cubic trichromium silicide (Cr3Si) (space group Pm-3n, no. 223), neutral Cr-on-Si antisite (Cr_Si), in the silicon-rich limit, using a cell of 32 atoms by PET-OMAD-S (machine-learned potential) -> energy of formation 2.5 eV